Simulation summary

Formula; Symmetry; Functional; Remark; Calculated excess of the least direct gap over the band gap in TASK [eV]
AgGaSi2P4; Pc; TASK; -; 0.14
ErCoH6; R-3m; TASK; 4f levels left out; 0.02
2H-MoS2; P63/mmc; TASK; -; 0.70
NaZnAlS3; Pmn21; TASK; -; 0.06
HfSn2SeS3; Pnma; TASK; -; 0.00
Cu2In2TiS4; P42/mcm; TASK; -; 0.24
InSiPSe; R3m; TASK; -; 0.72
Ba3SnS4; R3m; TASK; -; 0.00
AgHg2InS4; I-42m; TASK; -; 0.00
Be3SiAs2Se2; Pmc21; TASK; -; 0.02
Se6S2; Fddd; TASK; -; 0.07
lanthanum copper oxysulfide; P4/nmm; TASK; -; 0.00
perovskite lanthanum indate; -; TASK; -; 0.00
ScAlCO; P-3m1; TASK; -; 0.78
beta-germanium monotelluride; -; TASK; -; 0.00
KBaTiTaO6; R3m; TASK; -; 0.00
cadmium titanium oxide; R3c; TASK; -; 0.00
scandium aluminate; C2/m; TASK; -; 0.19
scandium sesquisulfide; Fddd; TASK; -; 0.04
orthorhombic germanium monosulfide; Pnma; TASK; -; 0.00
LaGa2N3; Cmc21; TASK; -; 0.22
TaO(AsO4); Cc; TASK; -; 0.05
GeSi4O2S4; I-4m2; TASK; -; 0.00
barium metaniobate; Cm; TASK; -; 0.61